Simulation summary

We ran r2SCAN on BaRe2O8·H2O (space group P-1) and found that its electron effective mass m_e* at 23° to [110] is 13 m0, its m_e* at 25° from b is 19 m0 and its electron effective mass at 15° from the normal to the ab plane is 32 m0.